{"formula": "(010)-oriented Cl4MnNa2 surface", "sg": "Pbam", "case": "thickness t = 18.1 Å", "xc": "MACE-MPA-0 (machine-learned potential)", "specific surface energy [J m-2]": 0.2}
{"formula": "Ga2Pt9Sn", "sg": "P-3m1", "xc": "r2SCAN", "remark": "doubtful: it includes the strain energy of another functional's geometry", "mixing enthalpy with respect to Pm-3m Pt3Ga and Pm-3m Pt3Sn [meV per atom]": -0.924}